transition state for the gas-phase protolysis reaction SiH₂Cl₂ + (CH₃)₂NNH₂ → SiH₂ClNHN(CH₃)₂ + HCl, singlet reaction channel; ωB97X-D3(BJ); forming H–Cl bond length: 1.69 Å; Mayer bond order of the developing hydrogen–chlorine bond: 0.47
transition state for the gas-phase protolysis reaction ZrCl₄ + HI → ZrCl₃I + HCl, singlet reaction channel; ωB97X-D3(BJ); forming H–Cl bond length: 1.59 Å; Mayer bond order of the developing hydrogen–chlorine bond: 0.40
pre-reactive complex for WCl₅ + SiF(OH)(OSiH₃)₂ → W(OSiF(OSiH₃)₂)Cl₄ + HCl (gas phase), doublet; second reactant: a molecular model of a silanol beside a fluoride; surface modeled: silica; ωB97X-D3(BJ); H–Cl distance (bond formed in the reaction): 2.73 Å; Mayer bond index of the H-Cl bond that the reaction creates: 0.00
transition state for the gas-phase protolysis reaction ZnCl₂ + HCOOH → Zn(HCOO)Cl + HCl, singlet reaction channel; ωB97X-D3(BJ); forming H–Cl bond length: 1.32 Å; Mayer bond order of the developing hydrogen–chlorine bond: 0.86
transition state for the gas-phase protolysis reaction AlCl₃ + HI → AlCl₂I + HCl, singlet reaction channel; ωB97X-D3(BJ); forming H–Cl bond length: 1.63 Å; Mayer bond order of the developing hydrogen–chlorine bond: 0.36
transition state for the gas-phase protolysis reaction SiH₂Cl₂ + HN(CH₃)₂ → SiH₂ClN(CH₃)₂ + HCl, singlet reaction channel; ωB97X-D3(BJ); forming H–Cl bond length: 1.58 Å; Mayer bond order of the developing hydrogen–chlorine bond: 0.60
the reactant complex of the gas-phase protolysis WOCl4 + N2H4 → WO(NH2NH)Cl3 + HCl, singlet; ωB97X-D3(BJ); H–Cl distance (bond formed in the reaction): 2.64 Å; Mayer bond index of the H-Cl bond that the reaction creates: 0.02
transition-state structure for the Si(NH₂)₃(NHSiCl₂(CH₂CH₂CH₃)) + HCl channel of the gas-phase SiCl₃(CH₂CH₂CH₃) + Si(NH₂)₄ reaction, singlet path, step 1 of 2; second reactant: a molecular model of an amino group; surface modeled: silicon nitride; ωB97X-D3(BJ); H–Cl distance (bond formed in the reaction): 1.98 Å; Mayer bond index of the H-Cl bond that the reaction creates: 0.24
pre-reaction complex of the gas-phase protolysis HfCl₄ + H₂O₂ → Hf(OOH)Cl₃ + HCl, singlet state; ωB97X-D3(BJ); H–Cl distance (bond formed in the reaction): 2.30 Å; Mayer bond index of the H-Cl bond that the reaction creates: 0.07
transition state for the gas-phase protolysis reaction WCl₅ + HCOOH → W(HCOO)Cl₄ + HCl, doublet pathway; ωB97X-D3(BJ); forming H–Cl bond length: 1.29 Å; Mayer bond order of the developing hydrogen–chlorine bond: 0.94
reactant complex of the gas-phase reaction HfCpCl3 + Si(OH)(NH2)3 → Hf(OSi(NH2)3)CpCl2 + HCl, singlet; second reactant: a molecular model of a silanol on nitride; surface modeled: silicon nitride; ωB97X-D3(BJ); H–Cl distance (bond formed in the reaction): 2.72 Å; Mayer bond index of the H-Cl bond that the reaction creates: 0.00
transition state for the gas-phase protolysis reaction TiCl₄ + H₂O₂ → Ti(OOH)Cl₃ + HCl, singlet reaction channel; ωB97X-D3(BJ); forming H–Cl bond length: 1.47 Å; Mayer bond order of the developing hydrogen–chlorine bond: 0.60